Density: theory against experiment

h-Fe7C3. Calculations give 7.77 g/cm³ with r2SCAN. In the lab it is 7.61 g/cm³ (hexagonal, 300 K).

tetragonal HfH2. Calculations give 11.79 g/cm³ with PBEsol, 11.43 g/cm³ with PBE, 11.6 g/cm³ with r2SCAN and 11.58 g/cm³ with rev-vdW-DF2. In the lab it is 11.37 g/cm³ (tetragonal, 298 K), 11.4 g/cm³ and 11.36 g/cm³ (fct).

cubic (NH4)2SiF6. Calculations give 2.16 g/cm³ with rev-vdW-DF2. In the lab it is 2.011 g/cm³ (α, cubic).

AlO(OH) (Pmn21). Calculations give 3.53 g/cm³ with HSE06, 3.48 g/cm³ with optB86b-vdW, 3.562 g/cm³ with PBEsol, 3.53 g/cm³ with r2SCAN, 3.42 g/cm³ with PBE, 3.56 g/cm³ with r2SCAN+D4, 3.517 g/cm³ with PBE+D3(BJ) and 3.62 g/cm³ with HSE06+D3. Measurements give 3.533 g/cm³ (δ).

(H3O)NaH3IO6 (R3). Calculations give 3.25 g/cm³ with r2SCAN+rVV10. Measurements give 3.22 g/cm³ and 3.219 g/cm³ (291 K, trigonal).

K3NaCr2O8 (P-3m1). Calculations give 2.813 g/cm³ with PBEsol, 2.82 g/cm³ with r2SCAN and 2.644 g/cm³ with PBE. Experiment gives 2.767 g/cm³ (hexagonal).

Cu6Hg3As4S12 (R3). Calculations give 5.21 g/cm³ with PBE, 5.33 g/cm³ with HSE06, 5.41 g/cm³ with r2SCAN and 5.581 g/cm³ with PBEsol. Experiment gives 5.5 g/cm³ (aktashite, experimental density).

NASICON-type CsHf2(PO4)3. Calculations give 4.86 g/cm³ with r2SCAN. In the lab it is 4.87 g/cm³ (single crystal, directly measured density) and 4.93 g/cm³ (single crystal, X-ray density, X-ray diffraction).

Rh4Si5 (P21/m). Calculations give 7.3 g/cm³ with revTPSS and 7.2 g/cm³ with r2SCAN. In the lab it is 7.26 g/cm³ (monoclinic, X-ray density).

BCl (P42/nmc). Calculations give 1.607 g/cm³ with HSE06+D3. Measurements give 1.724 g/cm³ (single crystal, X-ray density, single-crystal X-ray diffraction).

δ-LiAlO2. Calculations give 3.394 g/cm³ with PBE, 3.53 g/cm³ with r2SCAN, 3.56 g/cm³ with r2SCANh, 3.54 g/cm³ with HSE06, 3.498 g/cm³ with PBEsol and 3.61 g/cm³ with r2SCAN0. In the lab it is 3.51 g/cm³ (δ).

α-ZrP (Zr(HPO4)2·H2O). Calculations give 2.92 g/cm³ with r2SCAN+rVV10. Measurements give 2.72 g/cm³ (α).

UCu5 (F-43m). Calculations give 10.52 g/cm³ with PBE and 10.68 g/cm³ with r2SCAN. Experiment gives 10.61 g/cm³ (face-centered cubic).

CsYHgSe3 (Cmcm). Calculations give 5.57 g/cm³ with PBE, 5.673 g/cm³ with HSE06, 5.91 g/cm³ with r2SCAN+rVV10, 5.96 g/cm³ with HSEsol, 5.706 g/cm³ with r2SCAN and 6.17 g/cm³ with HSE06+D3. In the lab it is 5.954 g/cm³ (orthorhombic, single crystal, 153 K, calculated from X-ray cell).

Fe3N (P6322). Calculations give 7.413 g/cm³ with r2SCAN, 7.79 g/cm³ with PBEsol and 7.48 g/cm³ with PBE. In the lab it is 7.36 g/cm³ and 7.353 g/cm³ (X-ray density).

ellisite (Tl3AsS3) (R3m). Calculations give 6.733 g/cm³ with r2SCAN, 6.363 g/cm³ with PBE, 6.9 g/cm³ with rev-vdW-DF2, 6.68 g/cm³ with r2SCANh and 6.91 g/cm³ with r2SCAN+rVV10. In the lab it is 7.04 g/cm³ (ellisite, X-ray density, X-ray diffraction), 7.1 g/cm³ (ellisite, synthetic) and 7.18 g/cm³ (ellisite, calculated from X-ray cell).